{"compound": "one N atom on free-standing single-layer 1H-MoS2 with an opposite-face S divacancy of minimal separation", "method": "HSE06-D3(BJ) on r2SCAN+rVV10 geometries", "remark": "r2SCAN+rVV10 missed the one such barrier measured; bonds of the sheet break open; partly strain, at r2SCAN+rVV10's lattice constant", "transition-state energy for permeation relative to the free atom [eV]": -6.64, "E_TS for penetration relative to ½ N2 [eV]": -1.78, "relative energy of the penetration transition state, pristine-sheet adatom reference [eV]": -5.61}
{"compound": "one Cd atom on free-standing monolayer 1T-SnS2 with one S vacancy in the upper face", "method": "rev-vdW-DF2 on r2SCAN+rVV10 geometries", "remark": "the same calculation in r2SCAN+rVV10 missed its lab check; may not be converged", "transition-state energy for penetration relative to the free atom [eV]": 0.60, "transition-state energy of through-layer migration, adatom on the pristine layer as reference [eV]": 0.64}
{"compound": "single Cl atom interacting with a perfect free-standing monolayer of 1H-MoS2", "method": "r2SCAN+rVV10", "remark": "r2SCAN+rVV10 missed the one such barrier measured; bonds of the sheet break open; new bonds form within the sheet", "transition-state energy for permeation relative to the free atom [eV]": 7.08, "E_TS for penetration relative to ½ Cl2 [eV]": 8.37}